Computed values

Task: estimate the B3LYP-D4/C-PCM result for the intermediate in the aqueous oxidation of the Si-H bond of SiH(GeH3)F-H (a cluster model of SiGe) by peracetic acid (3 further explicit waters, etchant at 1 mol/L, multistep oxidation; at this point: adduct).
Answer: Si-H bond distance (bond to the leaving group) 1.488 Å, d(Si–O) of the new bond 1.968 Å and angle of the new bond relative to the bond to the leaving group 79 deg

Task: estimate the a collision-limit estimate on PBE0-D3(BJ) result for the gas-phase reaction ScCl2(NCO) → ScCl2 + NCO (remark: not checked against measurements).
Answer: common logarithm of an upper bound on the high-pressure-limit rate constant in s⁻¹ at 200 °C -36.5, common logarithm of an upper bound on the high-pressure-limit rate constant in s⁻¹ at 300 °C -26.9 and common logarithm of an upper bound on the high-pressure-limit rate constant in s⁻¹ at 400 °C -20.2

Task: estimate the RPBE-D3//r²SCAN+rVV10 result for Ru(EtCp)2 adsorbed on bare amorphous InGaZnO4 (coverage 0.86 per nm², intact) (remark: not checked against measurements; one small patch, and a learned potential made the glass; a bond of the surface opens).
Answer: adsorption energy E_ads (negative = exothermic) -1.65 eV

Q: What does RPBE//rev-vdW-DF2 give for the elementary step CHCO* → CHC* + O* on O-covered Ru(0001) with 11.8 preadsorbed O atoms per nm² (1.02 nm² cell) (remark: an adsorbed state may be short-lived)?
A: The activation energy from the adsorbed reactant is 2.88 eV.

Task: estimate the r²SCAN on r²SCAN+rVV10 geometries result for the reaction Si-O + H2O → Si-OH + H-O of one molecule with one Si-O bond in a-Na2Si2O5 (at one 1.67 Å bond picked for a low product, with the attacked Si bonded to 4 O, and the leaving O to 2 Si and 1 Na at angles of 92° and 150° to the bond) (remark: the same calculation in r2SCAN+rVV10 missed its lab check on reaction energies; a learned potential made the glass; other bonds change too; the search is unsure in glasses with a metal).
Answer: ΔE_rxn (vs. free molecule + empty glass, negative = favourable) -1.24 eV

Q: What does HSE06 ΔSCF on r²SCAN+rVV10 geometries give for an N atom (in C8H21HfN2O; bonded to 2 C and Hf; one of 2 alike) of the adsorbed product of the step O-Hf(NEt2)3* + H2O → O-Hf(NEt2)2(OH)* + HNEt2 (earlier: Hf(NEt2)4 binds at O-H and loses NEt2 as HNEt2) on (101)-oriented α-cristobalite SiO2 with a single-silanol surface concentration of 4.9 × 10¹⁴ cm⁻² (coverage 0.61 per nm²) (remark: not checked against measurements; the product may have lower forms)?
A: The core-level N 1s binding-energy shift (relative to N bonded to 2 C and Hf in gaseous Hf(NEt2)4) is 0.09 eV.

Q: What does B2GP-PLYP-D3(BJ)//ωB97X-D3(BJ) give for the gas-phase ion-pair formation e⁻ + MoO2(acac) → MoO(acac)⁺ + O⁻ + e⁻ (acac: acetylacetonato) (remark: not checked against measurements)?
A: The thermochemical onset at 0 K is 11.76 eV.

Q: What does DFT-r2SCAN give for a defect pair of substitutional tungsten on the hafnium site and substitutional fluorine on the oxygen site (W_Hf–F_O) in HZO (space group Pc, #7) (an ordered alloy, in its lowest form at each charge) (remark: not checked against measurements)?
A: The (0/1−) level relative to the valence band maximum is 3.87 eV, the pressure coefficient of ε(0/-1) − E_V is 11 meV/GPa and the ∂(E_CBM − ε(0/-1))/∂P is 2 meV/GPa.

Q: What does ωB97M-V with measured sublimation enthalpies give for the reaction Rh(C2H4)2(acac)(g) → Rh(s) + CH2CO(g) + 2 C2H4(g) + C2H2(g) + CO(g) + 3/2 H2(g) (acac: acetylacetonate) (remark: this method missed its lab check)?
A: The heat of reaction at 298 K (ΔH) is 4.22 eV.

Task: estimate the transition-state theory on rev-vdW-DF2//r²SCAN+rVV10 result for the etch step *NiBr + *Br → NiBr2(g) (the Ni is an adatom, and takes Br from the terrace) on (110) surface of NiAl with 1.1 terrace Br per nm² (0.92 nm² cell) (remark: not checked against measurements; the products lie above the transition state).
Answer: log10 k for crossing the barrier at 25 °C (k in s⁻¹) 10.3, log10 k for crossing the barrier at 250 °C (k in s⁻¹) 11.3 and log10 k for crossing the barrier at 600 °C (k in s⁻¹) 11.8

Task: estimate the r²SCAN ΔSCF on r²SCAN+rVV10 geometries result for a C atom (in C2H5; bonded to 3 H and C) of reacted AlEt3 (split into C4H10Al (on O) and C2H5 (on Mo)) on Mo(110) with one threefold-site O atom per two top-layer Mo atoms (2×1 periodicity) (coverage 0.89 per nm²) (remark: its lab check passed, but had no case like this; other products may be lower).
Answer: C 1s binding energy (referenced to the Fermi level, calibrated to one measured line) 284.18 eV

Q: What does LC-ωPBE-D3(BJ)/SMD//B3LYP-D4 give for the aqueous cleavage of the Si-N bond of Si(NH2)3-NHSiH3 (a cluster model of silicon nitride) by water (helped by NH4⁺) (3 further explicit waters, etchant at 1 mol/L, associative path) (remark: this method missed its lab check; the change with temperature is unreliable; probably overstates the barrier, as another protonated group would leave first; ωB97M-V's Si-N barriers are far below those from measured etch rates)?
A: The base-10 logarithm of the per-bond Eyring rate in s⁻¹ at 80 °C and an etchant concentration of 1 mol L⁻¹ is 5.1.

Q: What does r²SCAN+rVV10 give for aniline adsorbed on amorphous MoO3 with 4.1 OH per nm² (a model of molybdenum's native oxide) (1.46 nm² cell) (remark: an electron probably moves on adsorption; one patch of a glass that a learned potential made; the adsorbed molecule is an ion)?
A: The minimum H(molecule)–O(surface) distance is 1.95 Å and the net Bader charge on the adsorbed molecule is 0.94 e.

Q: What does r²SCAN-D4//PBE0-D3(BJ) give for the gas-phase reaction SiH2(NEt2)2 + HF → SiHF(NEt2)2 + H2 (remark: not checked against measurements; the barrier from the reactants' complex may be much higher)?
A: The one-step activation enthalpy at 298 K relative to the separated reactants is 80.8 kJ mol⁻¹.

Task: estimate the rev-vdW-DF2 result for the reaction AlH3(N(CH3)3)* → AlH2(N(CH3)3)* + H* on Al/Sc-terminated Al3Sc(111) precovered with 16.4 Al per nm² (1.16 nm² cell) (remark: the barrier may be too high, as the path starts above the reactants' lowest state; the surface itself rearranges).
Answer: d_TS(Al-H), breaking bond 2.49 Å, magnitude of the TS imaginary frequency with the slab atoms held fixed 99 cm^-1, net Bader charge of the adsorbate at the transition state -0.96 e and zero-point vibrational energy correction to the forward reaction barrier -0.04 eV

Task: estimate the CCSD(T)//ωB97X-D3(BJ) result for the gas-phase ion-pair formation e⁻ + GeMe(OH)3 → Ge(OH)3⁻ + CH3⁺ + e⁻ (remark: not checked against measurements).
Answer: thermochemical onset at 0 K 10.85 eV

Task: estimate the r²SCAN+rVV10 on rev-vdW-DF2 geometries result for an ordered monolayer of the sulfonic acid C8H18O3S (R-SO3H → RSO3* + H*, R = octyl, H* on a surface anion) on adsorbate-free α-Al2O3(0001) (2.56 molecules per nm², 1 per cell) (remark: this kind of calculation missed its lab check; such changes were mostly too negative).
Answer: coating-induced work function change Δφ from the vacuum level shift under flat-band conditions -0.28 eV

Task: estimate the PBE0-D3(BJ) result for the gas-phase reaction AlMe2Cl + HF → AlMeFCl + CH4.
Answer: reaction enthalpy at 298 K -172.2 kJ mol⁻¹ and ΔrS(298 K, 1 bar) -6 J/(mol K)

Task: estimate the r²SCAN-D4/SMD//B3LYP-D4 result for the aqueous cleavage of the Si-O bond of Si(CH2SiH3)(OH)2-OSiH3 (a cluster model of a low-k film or a silane's monolayer) by HF2⁻ (3 further explicit waters, etchant at 1 mol/L, an alternative to the lowest path found, associative path) (remark: this method missed its lab check).
Answer: activation free energy at 25 °C (largest rise from the reactants or any earlier minimum) 77.9 kJ mol⁻¹

Q: What does r²SCAN+rVV10 with HSE06 band edges give for a molybdenum interstitial (Mo_i) in indium antimonide (remark: a lower state may be missing; a further charge may be stable; a charge may not be stable; this method missed its lab check)?
A: The q_max (stable charge states) is 2 e.

Task: estimate the r²SCAN with semicore states result for an O atom (bonded to 1 In and 3 Zn at 2.02 to 2.11 Å) in amorphous 1:1:4 indium-gallium-zinc oxide (defect-free, quenched sample 1) (remark: such values missed their lab check; a learned potential made the glass).
Answer: ¹⁷O C_Q -3.41 MHz

Q: What does HSE06 on r²SCAN+rVV10 geometries give for zb-GaN:In with In on 33.3% of cation sites (stress-free, one quasi-random Ga32In16N48 cell) (remark: this method missed its lab check)?
A: The calculated bandgap energy (counting any defect levels) is 1.93 eV.

Task: estimate the rev-vdW-DF2 result for solid Ru(C14H24OSi2)(CO)3 (C14H24OSi2 has SMILES C[Si](C)(C)C1=C2CCCC2=C([Si](C)(C)C)C1=O) (molecular crystal, space group P212121, 4 formula units per primitive cell) (remark: this method missed its lab check on differences between like compounds; this functional's sublimation energies depend on the pseudopotentials).
Answer: static sublimation energy without vibrational contributions 122.5 kJ mol⁻¹, enthalpy of sublimation at 298 K, estimated as the static sublimation energy minus 2RT 117.6 kJ mol⁻¹, crystal dissociation energy into unrelaxed monomers 126.7 kJ mol⁻¹ and molecular relaxation energy (gas-phase minimum minus isolated molecule at its crystal geometry) -4.2 kJ mol⁻¹

Task: estimate the optB88-vdW//rev-vdW-DF2 result for scission of surface-bound CH3C(C)CH into surface-bound CH3CC and CH on W(110) (remark: the same calculation in rev-vdW-DF2 missed its lab check).
Answer: activation energy from the adsorbed reactant 0.42 eV